Calculated properties

When V6Ga7 in Cm is calculated with r²SCAN, the V–V nearest-neighbor distance is 2.55 Å and the first-neighbor distance r(V–Ga) is 2.56 Å.

When Rh3B in Cmcm is calculated with r²SCAN, the first-neighbor distance r(Rh–B) is 2.13 Å.

When Zr3NbRu2 in P4/mmm is calculated with r²SCAN, the first-neighbor distance r(Zr–Ru) is 2.82 Å and the first-neighbor distance r(Zr–Nb) is 2.99 Å.

When K4Ba2GeP4 in Cc is calculated with r2SCAN+rVV10, the first-neighbor distance r(Ge–P) is 2.37 Å, the first-neighbor distance r(K–P) is 3.18 Å and the first-neighbor distance r(Ba–P) is 3.23 Å.

When WCo5 in P-62m is calculated with r²SCAN, the Co–Co nearest-neighbor distance is 2.47 Å and the first-neighbor distance r(W–Co) is 2.53 Å.

We ran r²SCAN on BaRh6Si4 in P-6m2 and found that its first-neighbor distance r(Rh–Si) is 2.46 Å and its first-neighbor distance r(Ba–Rh) is 3.14 Å.

We ran r2SCAN+rVV10 on Ti3Sn5S12 in Pm and found that its first-neighbor distance r(Ti–S) is 2.35 Å and its first-neighbor distance r(Sn–S) is 2.54 Å.

When Ca3CuIn3Sn2 in P-62m is calculated with r²SCAN, the first-neighbor distance r(Cu–In) is 2.88 Å, the first-neighbor distance r(In–Sn) is 3.00 Å and the first-neighbor distance r(Ca–Cu) is 3.09 Å.

When Sc5ZrIn4 in Pmmm is calculated with r²SCAN, the first-neighbor distance r(Sc–In) is 3.09 Å and the first-neighbor distance r(Sc–Zr) is 3.18 Å.

We ran r2SCAN+rVV10 on Na2LiI3 in Immm and found that its first-neighbor distance r(Li–I) is 3.03 Å and its first-neighbor distance r(Na–I) is 3.14 Å.

We ran r2SCAN+rVV10 on C12H2AgCl2N4 in P2/c and found that its first-neighbor distance r(C–H) is 1.08 Å, its first-neighbor distance r(C–N) is 1.16 Å, its C–C nearest-neighbor distance is 1.37 Å, its first-neighbor distance r(C–Cl) is 1.72 Å and its first-neighbor distance r(Ag–N) is 2.25 Å.

We ran r²SCAN on CoCuZnGa in P4mm and found that its first-neighbor distance r(Co–Ga) is 2.45 Å, its first-neighbor distance r(Co–Zn) is 2.52 Å and its first-neighbor distance r(Cu–Zn) is 2.54 Å.

When Y2Cr3O12 in Fddd is calculated with r²SCAN, the first-neighbor distance r(Cr–O) is 1.61 Å and the first-neighbor distance r(Y–O) is 2.24 Å.

We ran r²SCAN on HfTiCu in I4mm and found that its first-neighbor distance r(Ti–Cu) is 2.65 Å and its first-neighbor distance r(Hf–Cu) is 2.86 Å.

When LaMnO3 in C2/c is calculated with r2SCAN+U, the first-neighbor distance r(Mn–O) is 1.96 Å and the first-neighbor distance r(La–O) is 2.40 Å.

We ran r2SCAN+rVV10 on NaBiTe2 in R-3m and found that its first-neighbor distance r(Bi–Te) is 3.14 Å and its first-neighbor distance r(Na–Te) is 3.23 Å.

When BeAlF5 in C2/c is calculated with r²SCAN, the first-neighbor distance r(Be–F) is 1.54 Å and the first-neighbor distance r(Al–F) is 1.80 Å.

We ran r²SCAN on La3Ag2In in P-3m1 and found that its first-neighbor distance r(La–Ag) is 3.25 Å and its first-neighbor distance r(La–In) is 3.36 Å.

We ran r²SCAN on Gd4TiO4Te4 in C2/m and found that its first-neighbor distance r(Ti–O) is 1.94 Å, its first-neighbor distance r(Gd–O) is 2.26 Å, its first-neighbor distance r(Ti–Te) is 2.84 Å and its first-neighbor distance r(Gd–Te) is 3.20 Å.

When Rb2InSb2 in C2/m is calculated with r2SCAN+rVV10, the first-neighbor distance r(In–Sb) is 2.91 Å, the Sb–Sb nearest-neighbor distance is 2.91 Å and the first-neighbor distance r(Rb–Sb) is 3.45 Å.

We ran r²SCAN on CuIn2GeO6 in P1 and found that its first-neighbor distance r(Ge–O) is 1.83 Å, its first-neighbor distance r(Cu–O) is 1.95 Å and its first-neighbor distance r(In–O) is 2.08 Å.

When Rb2LiYCl6 in Fm-3m is calculated with r2SCAN+rVV10, the first-neighbor distance r(Li–Cl) is 2.52 Å, the first-neighbor distance r(Y–Cl) is 2.61 Å and the first-neighbor distance r(Rb–Cl) is 3.62 Å.

We ran r²SCAN on ordered Zr0.2Ti0.8Ir in P4/mmm and found that its first-neighbor distance r(Ti–Ir) is 2.61 Å and its first-neighbor distance r(Zr–Ir) is 2.94 Å.

We ran r2SCAN+rVV10 on Cs2K3NaBr6 in C2/m and found that its first-neighbor distance r(Na–Br) is 3.08 Å, its first-neighbor distance r(K–Br) is 3.20 Å and its first-neighbor distance r(Cs–Br) is 3.50 Å.

We ran r²SCAN on Ra2CeRuO6 in Fm-3m and found that its first-neighbor distance r(Ru–O) is 2.01 Å, its first-neighbor distance r(Ce–O) is 2.25 Å and its first-neighbor distance r(Ra–O) is 3.01 Å.

We ran r²SCAN on Tl2Pd2US4 in C2/m and found that its first-neighbor distance r(Pd–S) is 2.36 Å, its first-neighbor distance r(U–S) is 2.65 Å and its first-neighbor distance r(Tl–Pd) is 3.10 Å.

We ran r²SCAN on SrMg2 in Fd-3m and found that its Mg–Mg nearest-neighbor distance is 3.22 Å and its first-neighbor distance r(Sr–Mg) is 3.78 Å.

We ran r²SCAN on Mo3Rh3Pt2 in Pmmm and found that its Mo–Mo nearest-neighbor distance is 2.70 Å, its first-neighbor distance r(Rh–Pt) is 2.71 Å and its first-neighbor distance r(Mo–Rh) is 2.72 Å.

We ran r²SCAN on NiPd5Pt6 in Immm and found that its first-neighbor distance r(Ni–Pt) is 2.70 Å, its first-neighbor distance r(Pd–Pt) is 2.70 Å and its Pd–Pd nearest-neighbor distance is 2.73 Å.

When Sc4GaTeSe2 in P2/m is calculated with r²SCAN, the first-neighbor distance r(Sc–Ga) is 2.70 Å, the first-neighbor distance r(Sc–Se) is 2.71 Å and the first-neighbor distance r(Sc–Te) is 2.87 Å.

When Na3Pr2HoSe6 in C2/m is calculated with r2SCAN+rVV10, the first-neighbor distance r(Ho–Se) is 2.86 Å, the first-neighbor distance r(Pr–Se) is 2.97 Å and the first-neighbor distance r(Na–Se) is 2.99 Å.

When Ca2MgNi2 in Immm is calculated with r²SCAN, the Ni–Ni nearest-neighbor distance is 2.34 Å, the first-neighbor distance r(Mg–Ni) is 2.66 Å and the first-neighbor distance r(Ca–Ni) is 2.99 Å.